1. a-Al₄₂.₈₆O₄₂.₈₆N₁₄.₂₉, interstitial copper (Cuᵢ), mean over sites: HSE06 (remark: this method failed its lab check in oxides; a learned potential made the glass) E(+/2+) - E_VBM 0.90 eV, E_CBM - E(+/2+) 3.67 eV, E(0/+) - E_VBM 3.91 eV, E_CBM - E(0/+) 0.66 eV, E(-/0) - E_VBM 3.54 eV, E_CBM - E(-/0) 1.03 eV
2. Mg₂HfO₄ [#12], niobium substitutional on hafnium (NbHf): r2SCAN with HSE06 band edges E(0/+) - E_VBM 3.74 eV, E_CBM - E(0/+) 1.75 eV, E_CBM - E(-/0) 0.43 eV
3. CuAu-ordered Ga₀.₅Al₀.₅As [#115], aluminum vacancy (VAl): HSE06 (remark: further charges may be stable) E(+/3+) - E_VBM 0.46 eV, E_CBM - E(+/3+) 1.38 eV, E(-/+) - E_VBM 0.65 eV, E_CBM - E(-/+) 1.19 eV
4. Ca₃Cu₂Zn₂As₄ [#164], vanadium substitutional on zinc: HSE06 E(-/0) - E_VBM 0.51 eV, E_CBM - E(-/0) 0.16 eV
5. InGaO₃ II, nitrogen substitutional on oxygen (NO), site 2b at 0 0 0.25: r2SCAN with HSE06 band edges E(2+/3+) - E_VBM 0.80 eV
6. rhombohedral LaAlO₃, complex formed by an oxygen vacancy and a nitrogen substitutional on oxygen (VO–NO): HSE06 (remark: N_O–v_O(+6) may not be converged; N_O–v_O(+5) may not be converged) E(5+/6+) - E_VBM 0.48 eV, E_CBM - E(5+/6+) 4.98 eV
7. orthorhombic Y₂TiO₅ [#62], titanium self-interstitial (Tiᵢ): HSE06 (remark: further charges may be stable) E(0/+) - E_VBM 4.38 eV, E_CBM - E(0/+) 0.81 eV
8. stannite Cu₂BeSnS₄, nitrogen substitutional on sulfur (NS): HSE06 E(-/0) - E_VBM 0.47 eV, E_CBM - E(-/0) 0.68 eV
9. W₃Te₂Se₄ [#187], fluorine substitutional on selenium (FSe), site 2g at 0 0 0.41: HSE06 E(0/+) - E_VBM 0.06 eV, E_CBM - E(0/+) 1.03 eV
10. TiS₂ [#166], sulfur self-interstitial (Sᵢ): DD-RSH-CAM E(0/2+) - E_VBM 0.42 eV, E_CBM - E(0/2+) 0.32 eV
11. Cu2SiSeS2 [Imm2], Pm on Cu's site: HSE06 (remark: further charges may be stable; 4f levels left out) E(+/2+) - E_VBM 0.87 eV, E_CBM - E(+/2+) 0.40 eV, E(0/+) - E_VBM 0.95 eV, E_CBM - E(0/+) 0.31 eV
12. Ge(SeO₃)₂ [#205], oxygen self-interstitial (Oᵢ): DD-RSH-CAM (remark: further charges may be stable) E(+/2+) - E_VBM 1.51 eV, E_CBM - E(+/2+) 5.44 eV